Calculated properties

Compound; System; Theory; Remark; Thermodynamic charge transition level ε(+2/+1) relative to the valence band maximum of monolayer WSe2 [eV]
O vacancy near the interface of amorphous HfO2 on monolayer WSe2; 3.2 Å from interface 1 in a-HfO2, coordinated by 3 Hf; r2SCAN+rVV10; "one site in one model; a nearby site is lower; a lower state of another sort isn't counted; the defect moves or rebonds away from this site; a lower structure may be missing; the same calculation in HSE06 missed its lab check"; 1.12